First-principles data

HSE06 on r2SCAN geometries gives a Ga atom (bonded to 4 O; 3.21 Å from the defect) at an O vacancy holding two H (charge +2; as one H on metal and a hydroxyl; the missing O was bonded to 2 Ga and 2 Zn; nearest metals Ga at 1.8 Å, Ga at 1.9 Å, Zn at 2.6 Å, Zn at 3.4 Å and Zn at 3.6 Å) in a-InGaZnO4 at a low density of 5.24 g/cm³ (remark: such values missed their lab check; a learned potential made the glass; includes a lasting rearrangement of the glass) a ⁷¹Ga quadrupole coupling constant (C_Q) of 17.5 MHz.